With r2SCAN, we obtain for neutral gallium on the arsenic site (next to 1 Al and 3 Ga) in trigonal Ga2Al4As3Sb3 [P3m1] (48-atom simulation cell, with respect to the elemental phases) an energy of formation of 2.26 eV.
With HSE06, we obtain for neutral zirconium on the scandium site in tetragonal MgScZr [P4/nmm] (24-atom simulation cell, with respect to the elemental phases) (remark: doubtful: it includes the strain energy of another functional's geometry) an energy of formation of 0.09 eV.
Calculations on the neutral cobalt vacancy in tetragonal CoAl3 [P42/mnm] (32-site supercell, μ_Al at the Al-rich limit) with HSE06 (remark: doubtful: it includes the strain energy of another functional's geometry) yield an energy of formation of 0.49 eV.
Calculations on neutral palladium on the hafnium site (next to 6 Hf, 4 Pd and 5 Si) in orthorhombic Hf3PdNiSi3 [Amm2] (48-atom simulation cell, with respect to the elemental phases) with r2SCAN+SOC (remark: doubtful: it includes the strain energy of another functional's geometry) yield an energy of formation of 1.53 eV.
With PET-MAD-S 1.6 (machine-learned potential), we obtain for the neutral zinc vacancy (site 1 of 2) in monoclinic Hg3Zn2Se5 [Cm] (30-atom simulation cell, with respect to the elemental phases) an energy of formation of 2.92 eV.
With r2SCAN+D3(BJ)-ATM, we obtain for the neutral tellurium vacancy (next to 2 Cd and 2 Zn) in monoclinic Cd3ZnSe2Te2 [Pm] (32-atom simulation cell, with respect to the elemental phases) (remark: doubtful: it includes the strain energy of another functional's geometry) an energy of formation of 2.99 eV.
With HSE06, we obtain for the neutral gold vacancy in cubic ZrAuCu4 [F-43m] (24-atom simulation cell, with respect to the elemental phases) (remark: doubtful: it includes the strain energy of another functional's geometry) an energy of formation of 3.03 eV.
Calculations on neutral gallium on the zinc site in trigonal SrYZn2Ga2 [P-3m1] (24-atom simulation cell, with respect to the elemental phases) with MACE-MPA-0 (machine-learned potential) yield an energy of formation of -0.23 eV.
With N12, we obtain for neutral cobalt on the gallium site in orthorhombic Fe3Co3Ga2 [Pmmm] (32-atom simulation cell, with respect to the elemental phases) (remark: doubtful: it includes the strain energy of another functional's geometry) an energy of formation of 1.22 eV.
With PET-OMAD-S (machine-learned potential), we obtain for a neutral Al vacancy (next to 10 Al) in YRuAl11 [P-1] (26-atom cell, from the pure elements) an energy of formation of 0.08 eV.
With SevenNet-l3i5 (machine-learned potential), we obtain for a neutral F interstitial in SrTiF5 [C2/c] (28-atom cell, from the pure elements) an energy of formation of -3.82 eV.
Calculations on the neutral tellurium vacancy (site 5 of 6) in trigonal CdZn5Te6 [P3m1] (36-atom simulation cell, with respect to the elemental phases) with HSE06 (remark: doubtful: it includes the strain energy of another functional's geometry) yield an energy of formation of 3.30 eV.
Calculations on a neutral Ca vacancy in Ca3Sn [P63/m] (24-atom cell, Ca-rich) with r2SCAN+D3(BJ)-ATM+SOC (remark: doubtful: it includes the strain energy of another functional's geometry) yield an energy of formation of 0.65 eV.
With HSE06, we obtain for neutral titanium on the niobium site in trigonal Ti3TaNb2Ru6 [P-3m1] (36-atom simulation cell, with respect to the elemental phases) (remark: doubtful: it includes the strain energy of another functional's geometry) an energy of formation of -1.50 eV.
With r2SCAN, we obtain for the neutral phosphorus vacancy (site 2 of 3) in orthorhombic Ga8P7As [Fmm2] (32-atom simulation cell, with respect to the elemental phases) (remark: doubtful) an energy of formation of 3.87 eV.
With vdW-DF2, we obtain for a neutral Tl-on-Cs antisite in CsMgTlF4 [I4mm] (35-atom cell, from the pure elements) an energy of formation of 1.98 eV.